compound	symmetry	theory	mean electron effective mass [m_e]
Cd2HfGeO6	R3	PBE+rVV10L	0.28